* In₂BiF [P4/nmm], (001)-plane biaxial strain: -2.4%: DFT-LDA volume 23.7 Å3/atom
* ScPb2TaO6 [Pmm2]: SevenNet-l3i5 (machine-learned potential) volume 14.2 Å3/atom
* HfZrNi6 [P-6m2]: r2SCAN+rVV10 volume 12.6 Å3/atom
* SrBiFeMnO₆ [R3], -3% [0001] uniaxial strain: PET-OMat-S (machine-learned potential) volume 11.9 Å3/atom
* Hg₃SeTe₂ [P-3m1]: PET-MAD-S 1.6 (machine-learned potential) volume 26.9 Å3/atom
* NaAgSe [P4/nmm], +1.5% biaxial strain in the (001) plane: MACE-MPA-0 (machine-learned potential) volume 22.7 Å3/atom
* Ge₅Se₂Te₃ [R-3m]: r²SCAN volume 24.7 Å3/atom
* LuNbSe6 [Pm], at 2 GPa: PBE+D3(BJ) volume 21.4 Å3/atom